orthorhombic Ag<sub>5</sub>Al<sub>4</sub> in #71, ε<sub>biax</sub> = -2.4% in the (010) plane by DFT (LDA) -> density of electronic states g(E) within roughly 0.2 eV on either side of the Fermi level 0.328 states/eV per atom
zeta′-Au<sub>5</sub>Sn, ε<sub>biax</sub> = +1.5% in the (0001) plane by DFT-PBEsol (remark: doubtful: the k-mesh, or the interpolation on it, may be too coarse) -> density of electronic states g(E) within roughly 0.2 eV on either side of the Fermi level 0.304 states/eV per atom, strain energy per atom 4.194 meV/atom